Simulation summary

BaHoIO6 in P312 was studied in HSE06 (remark: 4f levels left out), where its calculated bandgap energy equals 4.1 eV.
gamma-stannous fluoride in P41212 was studied in HSE06, where its calculated bandgap energy equals 4.2 eV.
Within HSE06, PdTiSe2 in P21/c is found to have a calculated bandgap energy of 0.5 eV.
Within HSE06, SrMnPdAs2 in I-4m2 is found to have a calculated bandgap energy of 0.0 eV.
Within HSE06, PdTi6N4 in Cmcm is found to have a calculated bandgap energy of 0.0 eV.
Within HSE06, KSnBrF2 in P21/m is found to have a calculated bandgap energy of 4.5 eV.
Within HSE06, CaY2F8 in Cm is found to have a calculated bandgap energy of 9.4 eV.
Within HSE06, K2BaPuF8 in I-4m2 is found to have a calculated bandgap energy of 3.9 eV.